| Compound | Space group | System | Theory | Remark | Result |
|---|---|---|---|---|---|
| additional silver atom in the amorphous GeSe matrix | - | charge -1, mean over cells' lowest sites | r2SCAN | a learned potential made the glass | Ag Bader charge 0.23 e; total magnetic moment 0.0 Bohr magnetons |
| clean Ag(111) surface | - | surface Ag atom (bonded to 9 Ag, and to C of the adsorbate; 0.1 Å above the adsorbate-free surface's top heavy atom) beside the adsorbed product of the step ZnEt2 → ZnEt* + Et*, coverage 0.87 per nm² | r²SCAN on r²SCAN+rVV10 geometries | the product may have lower forms | ground-state partial charge on Ag from Bader analysis 0.06 e; Bader charge on core-ionised Ag, counting the hole's positive charge 0.49 e |
| RuTi | Pm-3m | Ag migration by the vacancy mechanism, on Ru's site, paired with a vacancy of Ru | r2SCAN | - | silver Bader net charge in the minimum-energy state -1.00 e; Ag magnetic moment in the lowest-energy configuration 0 Bohr magnetons; defect-induced volume change upon relaxation, lowest-energy state 0.5 Å³; shortest Ag-Ti distance in the lowest-energy state 2.69 Å; shortest Ag-Ru distance in the lowest-energy state 3.04 Å |
| additional silver atom in the amorphous La2Si2O7 matrix | - | charge +1, mean over cells | r2SCAN | a learned potential made the glass | Bader net charge qB of Ag at the initial site of the migration path 0.58 e; net spin moment at the initial site of the migration path 0.0 Bohr magnetons; nearest-neighbor distance of Ag in the initial state of migration 2.14 Å; strain energy of the glass in the initial state of migration 0.56 eV |
| additional silver atom in the amorphous HfSiO4 matrix | - | charge 0, mean over cells | r2SCAN | a learned potential made the glass | Bader net charge qB of Ag at the initial site of the migration path 0.31 e; net spin moment at the initial site of the migration path 1 Bohr magnetons; nearest-neighbor distance of Ag in the initial state of migration 2.47 Å; strain energy of the glass in the initial state of migration 1.07 eV |
| V2N (divanadium nitride) | P-31m | Ag diffusion via vacancies, on V's site, paired with a vacancy of V | r2SCAN | - | silver Bader net charge in the minimum-energy state 0.00 e; Ag magnetic moment in the lowest-energy configuration 0 Bohr magnetons; defect-induced volume change upon relaxation, lowest-energy state 2.0 Å³; shortest Ag-N distance in the lowest-energy state 2.20 Å; shortest Ag-V distance in the lowest-energy state 2.60 Å |
| HfC | Fm-3m | added Ag atom, having taken the site of one C, which it pushed off | r2SCAN | - | net Bader charge of silver -0.77 e; magnetic moment on the Ag atom 0 Bohr magnetons; relaxation volume ΔV_rel 26.8 Å³; d_min(Ag-C) 2.50 Å; d_min(Ag-Hf) 2.55 Å |
| an extra Ag atom in amorphous Zr2Al2O7 | - | charge +1, mean over cells | r2SCAN | a learned potential made the glass | Bader charge of Ag at the transition state of migration 0.53 e; transition-state total magnetic moment for migration 0.0 Bohr magnetons; distance from Ag to its nearest atom at the transition state of migration 2.05 Å; elastic strain energy of the glass network at the migration transition state 2.12 eV |